First-principles data

r²SCAN+rVV10 with HSE06 band edges gives a R32 Ni3Se2 (01-12)/Pca21 HfO2 (110) stack (remark: this method failed a lab check: a barrier's change between two metals on one substrate) an electron barrier height of 3.29 eV and a hole barrier height of 2.75 eV.